Calculated properties

compound & symmetry & case & theory & remark & result \\
\hline
PdNi3Ga3Al & R3 & neutral Al vacancy, 32-atom cell, from the pure elements & BEEF-vdW & doubtful: it includes the strain energy of another functional's geometry & ΔE$_{f}$ 2.42 eV \\
Sc6Te3SeS2 & C2/m & (010) surface, 11.6 Å film & v2-sregTM & - & density of electronic states g(E) within roughly 0.2 eV on either side of the Fermi level 0.601 states/eV per atom \\
TiCoNi2Si2 & P21/m & (100) surface, 11.4 Å film & PET-OMat-S (machine-learned potential) & - & surface energy 1.86 J m⁻² \\
Co$_{8}$Rh & I4/mmm, No. 139 & neutral vacancy on the Co sublattice (next to 11 Co and 1 Rh), 27-atom host supercell, Rh-rich regime & DFT-HSE06 & doubtful: it includes the strain energy of another functional's geometry & ΔE$_{f}$ 1.22 eV \\
triclinic WCuO$_{4}$ & - & Hf substitutional on Cu, site fraction 1/4 & r2SCAN+rVV10 & not the ground state & total magnetization of the cell 1 Bohr magnetons; largest local magnetic moment (spin contribution) 0.362 Bohr magnetons \\
SrCF(0 1 0) slab & C2/m, No. 12 & slab thickness = 6.1 Å & r2SCAN+rVV10 & - & surface energy 0.83 J m⁻² \\
Ag2HgSnSe2Te2 & C2 & - & DFT-r2SCAN & - & lattice parameter a 14.03 Å; lattice constant b 6.257 Å; c lattice constant 6.246 Å \\
Ca5Si2Bi & Fmmm & neutral Ca vacancy (9-fold site), 32-atom cell, from the pure elements & DFT-PBEsol & - & ΔE$_{f}$ 1.86 eV \\